Computed values

At the r²SCAN ΔSCF on r²SCAN+rVV10 geometries level, a surface Ti atom (bonded to 5 N, and to Si of the adsorbate; level with the adsorbate-free surface's top heavy atom) beside reacted SiMe2Cl2 (split into C2H6ClSi (on Ti) and Cl (on Ti)) on clean TiN(100) surface (coverage 0.86 per nm²) (remark: its lab check passed, but had no case like this; other products may be lower) shows a Ti 2p3/2 binding energy shift relative to the substrate peak of 0.06 eV, a Ti 2p3/2 core-level shift excluding final-state screening, relative to the same line of the substrate of -0.02 eV and a final-state (screening) contribution to the Ti 2p3/2 binding energy shift from the substrate line of 0.08 eV.
According to PBEsol ΔSCF on r²SCAN+rVV10 geometries, a surface Ti atom (bonded to F and 4 O, and to O of the adsorbate; 1.8 Å below the adsorbate-free surface's top heavy atom) beside reacted MoO2Cl2 (turned into Cl2FMoO2 (with F from the slab, on F and Ti)) on fluorinated anatase TiO2(101), with 5.2 terminal F and 5.2 bridging F per nm² (coverage 0.86 per nm²) (remark: its lab check passed, but had no case like this; other products may be lower; less sure, as electrons probably drifted into a level that the hole pulls down; less sure for a transition metal in a compound) has a Ti 2p3/2 binding energy shift relative to the substrate peak of 0.26 eV.